Computed values

Crystal	Symmetry	Functional	Remark	Result
hexagonal Mg2AgAl3	P63/mmc, no. 194	DFT (r2SCAN)	-	elastic shear modulus 33.3 GPa; Young's modulus of elasticity 87.1 GPa; Poisson's ratio 0.31; volumetric mass density 3.64 g cm⁻³; inverse volume compressibility 75.2 GPa; universal anisotropy factor AU 0.24
CaNiSbO(PO4)2	Pnma	r2SCAN+U	-	enthalpy of formation -2.30 eV atom⁻¹
CuVP2S6	P1	hybrid DFT (HSE06)	-	calculated minimum direct energy gap 2.01 eV
monoclinic K2Li3IrO6	C2/m, no. 12	DFT (r2SCAN)	-	first-neighbor distance r(Ir–O) 1.91 Å; first-neighbor distance r(Li–O) 1.92 Å; first-neighbor distance r(K–O) 2.63 Å
rhombohedral HfW2Mn9	R-3m, no. 166	DFT (r2SCAN)	-	largest sphere-integrated spin magnetic moment 3.02 μB
orthorhombic La3RuAg2	Immm, no. 71	DFT (r2SCAN)	-	free-carrier plasma energy without interband screening 3.47 eV; minimum unscreened plasma energy over polarizations 3.31 eV; lowest bulk plasmon energy 10.54 eV; localized surface plasmon resonance quality factor −ε1/ε2 at 633 nm 0.28; solar-weighted absorptance of an optically thick sample 42 %; visible light transmission (VLT) through a 10 nm film 29 %
tetragonal Pt8As	I4/mmm, no. 139	DFT (r2SCAN)	-	CIELAB lightness L* 88; CIELAB a* (+ red, − green) 0.00; colour coordinate b* 2; CIE 1976 a,b chroma 2
monoclinic Sn2TaSe6	C2/m, no. 12	r2SCAN+rVV10	-	density of states at the Fermi energy including spin-orbit interaction 0.19 per eV per atom
Ni2Cu2Zn3	Cmmm	DFT (r2SCAN)	-	imaginary part of the interband dielectric function at 3 eV 9.3; imaginary part of the interband dielectric function at 5 eV 8.2
tetragonal Sr2MgPd4P3	P-4m2, no. 115	DFT (r2SCAN)	-	free-carrier plasma energy without interband screening 3.80 eV; minimum unscreened plasma energy over polarizations 3.33 eV; lowest bulk plasmon energy 14.28 eV; localized surface plasmon resonance quality factor −ε1/ε2 at 633 nm 0.31; solar-weighted absorptance of an optically thick sample 47 %; visible light transmission (VLT) through a 10 nm film 46 %
monoclinic Li4CoFe3(PO4)4	Pm, no. 6	r2SCAN+U	-	Curie temperature 29 K; mean-field critical temperature 44 K; paramagnetic Curie–Weiss temperature -45 K; magnon bandwidth 6.8 meV
rhombohedral Y8BTe4S3	R-3m, no. 166	r2SCAN+rVV10	-	B0 79 GPa
tetragonal WNi5Cu2	I4/mmm, no. 139	DFT (r2SCAN)	-	ħω_p 3.41 eV; root-mean-square Fermi velocity 2.33 ×10⁵ m/s; product of electrical resistivity ρ and carrier mean free path λ 12.1 ×10⁻¹⁶ Ω m²; minimum plasma frequency 3.33 eV; plasma frequency along the direction where it is highest 3.45 eV; resistivity × MFP along the best axis 11.4 ×10⁻¹⁶ Ω m²
rhombohedral Ba3FeRhO6	R-3c, no. 167	r2SCAN+U	-	B0 117 GPa
monoclinic RbWO(P2O7)	P21/c, no. 14	r2SCAN+U	-	O 2p orbital occupancy per atom 5.0; band center ε_2p − E_VBM of occupied O states -4.53 eV
orthorhombic DyPd2Ga	Pnma, no. 62	DFT (r2SCAN)	-	first-neighbor distance r(Pd–Ga) 2.52 Å; first-neighbor distance r(Dy–Ga) 2.97 Å
rhombohedral Y4C2Se	R-3m, no. 166	r2SCAN+rVV10	-	imaginary part of the interband dielectric function at 3 eV 7.8; imaginary part of the interband dielectric function at 5 eV 5.9
orthorhombic Sc2Ni2In	Cmmm, no. 65	DFT (r2SCAN)	metallic, and in good metals electrons carry most of the heat	Pugh's ductility index (B/G) 2.49; longitudinal sound velocity 4.96 km s⁻¹; transverse wave speed cT 2.54 km s⁻¹; mean acoustic wave velocity 2.84 km s⁻¹; Debye temperature TD 327 K; minimum lattice thermal conductivity κ_min 0.83 W/m·K
rhombohedral ordered ScMg0.25Zn0.75	R-3m, no. 166	DFT (r2SCAN)	-	elastic shear modulus 44.0 GPa; Young's modulus of elasticity 110 GPa; Poisson's ratio 0.25; volumetric mass density 4.27 g cm⁻³; inverse volume compressibility 72.7 GPa; universal anisotropy factor AU 1.2
tetragonal Cr2Co3Zn	P4/mmm, no. 123	DFT (r2SCAN)	-	enthalpy of formation 0.14 eV atom⁻¹
tetragonal ZnGa3Sb4	I-42m, no. 121	r2SCAN+rVV10	-	cell volume per atom 28.1 Å3/atom
tetragonal BaSrTi2O6	I4mm, no. 107	DFT (r2SCAN)	-	me* 0.69 m_0
orthorhombic YIrGe2	Immm, no. 71	DFT (r2SCAN)	-	elastic constant C11 215 GPa; elastic constant C12 62.7 GPa; elastic constant C13 107 GPa; elastic constant C22 275 GPa; elastic constant C23 85.5 GPa; elastic constant C33 203 GPa
Sr2Pt3AuAs4	P-4m2	DFT (r2SCAN)	-	CIELAB lightness L* 72; CIELAB a* (+ red, − green) 4; colour coordinate b* 5; CIE 1976 a,b chroma 6
tetragonal Y4Rh2IrCu	P4/mmm, no. 123	DFT (r2SCAN)	-	Cu 3d orbital occupancy per atom 9.7; occupied Cu 3d band center relative to the Fermi level -3.27 eV
rhombohedral ThPa3O8	R-3m, no. 166	DFT (r2SCAN)	-	ρλ figure of merit along the worst transport axis 432 ×10⁻¹⁶ Ω m²; spin polarization of the current 100 %
trigonal EuCd2As2	P-3m1, no. 164	r2SCAN+rVV10	-	Vzz(Eu) 1.60 ×10²¹ V/m²; Eu quadrupolar asymmetry parameter ηQ 0.00; absolute value of the nuclear quadrupole coupling constant of europium 34.9 MHz; highest NQR transition frequency for Eu 10.5 MHz; Vzz(Cd) 1.61 ×10²¹ V/m²; Cd quadrupolar asymmetry parameter ηQ 0.00
orthorhombic SrNi3	Cmcm, no. 63	DFT (r2SCAN)	-	calculated E_gap 0.00 eV
cubic Ra2YbSbO6	Fm-3m, no. 225	DFT (r2SCAN)	-	Vzz(Ra) -0.147 ×10²¹ V/m²; Ra quadrupolar asymmetry parameter ηQ 0.02; Vzz(Sb) -0.084 ×10²¹ V/m²; Sb quadrupolar asymmetry parameter ηQ 0.10; absolute value of the nuclear quadrupole coupling constant of antimony 1.10 MHz; highest NQR transition frequency for Sb 0.331 MHz
monoclinic MgTaF6	C2/m, no. 12	DFT (r2SCAN)	-	opposite-spin valence band edge below the VBM 6.06 eV; conduction band edge splitting ΔEc between spin channels 0.37 eV
rhombohedral Cs8H3Br4Cl	R-3m, no. 166	r2SCAN+rVV10	-	me* 0.64 m_0
monoclinic CuTa2S6	C2/m, no. 12	r2SCAN+rVV10	-	density of states at the Fermi energy including spin-orbit interaction 0.37 per eV per atom; cohesive energy including spin-orbit coupling 5.11 eV atom⁻¹